First-principles data

* CuAl2PSe2 in F222: vdW-DF-C09 harmonic mean of the directional hole effective masses 0.452 m0
* MgSn3O4 in I4mm, two-dimensional crystal, 1-layer-thick film: LDA (remark: doubtful: differences from other cells or methods may come from unequal k-meshes, smearings or other settings) harmonic mean of the directional hole effective masses 2.531 m0
* WTe2 in P-6m2, sheet, 2 layers: r2SCAN harmonic mean of the directional hole effective masses 0.391 m0
* Nb2CoIrPb2 in P-4m2: r2SCAN (remark: doubtful) harmonic mean of the directional hole effective masses 0.439 m0